r²SCAN+U shifted to the HSE06 gap gives monoclinic Rb3UI2Cl6 [C2/m] a refractive index in the long-wavelength limit of 1.84, a high-frequency relative permittivity of 3.37, an index of refraction n for 589 nm light of 1.87, a long-wavelength Δn of 0.162, a birefringence at a wavelength of 589 nm of 0.124 and an optical absorption edge at 1 μm⁻¹ (direct transitions only) of 1.72 eV.
r²SCAN+rVV10 shifted to the HSE06 gap predicts that orthorhombic Cs2MgZnP2 [Ibam] has a refractive index in the long-wavelength limit of 2.63, a high-frequency relative permittivity of 6.92, an index of refraction n for 589 nm light of 2.95, a long-wavelength Δn of 0.123, a birefringence at a wavelength of 589 nm of 0.212 and an optical absorption edge at 1 μm⁻¹ (direct transitions only) of 2.24 eV.
r²SCAN+U shifted to the HSE06 gap gives orthorhombic MnIn2O5 [Pnma] a refractive index in the long-wavelength limit of 2.29, a high-frequency relative permittivity of 5.24, an index of refraction n for 589 nm light of 2.44, a long-wavelength Δn of 0.103, a birefringence at a wavelength of 589 nm of 0.199 and an optical absorption edge at 1 μm⁻¹ (direct transitions only) of 2.69 eV.
r²SCAN+rVV10 shifted to the HSE06 gap gives triclinic C24H18BrCo2KO8 [P-1] a refractive index in the long-wavelength limit of 1.82, a high-frequency relative permittivity of 3.33, an index of refraction n for 589 nm light of 1.87, a long-wavelength Δn of 0.126, a birefringence at a wavelength of 589 nm of 0.183 and an Abbe's number of 22.
r²SCAN+rVV10 shifted to the HSE06 gap gives orthorhombic C4H3CuI2N2 [P212121] a refractive index in the long-wavelength limit of 2.03, a high-frequency relative permittivity of 4.13, an index of refraction n for 589 nm light of 2.16, a long-wavelength Δn of 0.326, a birefringence at a wavelength of 589 nm of 0.424 and an optical absorption edge at 1 μm⁻¹ (direct transitions only) of 2.42 eV.
r²SCAN+U shifted to the HSE06 gap gives monoclinic K3Cr(PO4)2 [C2/m] a refractive index in the long-wavelength limit of 1.66, a high-frequency relative permittivity of 2.77, an index of refraction n for 589 nm light of 1.68, a long-wavelength Δn of 0.021, a birefringence at a wavelength of 589 nm of 0.024 and an Abbe's number of 52.
r²SCAN+rVV10 shifted to the HSE06 gap gives triclinic C22H42N4NiO6 [P-1] a refractive index in the long-wavelength limit of 1.60, a high-frequency relative permittivity of 2.56, an index of refraction n for 589 nm light of 1.61, a long-wavelength Δn of 0.051, a birefringence at a wavelength of 589 nm of 0.054 and an Abbe's number of 69.
r²SCAN shifted to the HSE06 gap gives tetragonal LiMgAlH6 [P42nm] a refractive index in the long-wavelength limit of 1.89, a high-frequency relative permittivity of 3.56, an index of refraction n for 589 nm light of 1.94, a long-wavelength Δn of 0.011, a birefringence at a wavelength of 589 nm of 0.011 and an Abbe's number of 26.